Calculated properties

Q: What does PET-OMat-S (machine-learned potential) give for Na2MnNiO4 (I-4m2)?
A: The lowest optical phonon at the zone centre (negative if imaginary) is 90.27 cm⁻¹.

Task: estimate the DFT-LDA result for BaSb$_2$ (P2$_1$/m, #11) (biaxial ε$_∥$ = -1.5%, (001) plane).
Answer: computed band gap 0.00 eV

Q: What does PET-MAD-S 1.6 (machine-learned potential) give for Mg$_3$Al$_2$O$_6$ (R3m, #160) (biaxial ε$_∥$ = -0.8%, (0001) plane)?
A: The volume is 10.3 Å³/atom.

Task: estimate the PET-OMat-S (machine-learned potential) result for ReMnAl$_2$Pb$_2$ (P-4m2, #115).
Answer: elastic constant C44 45.83 GPa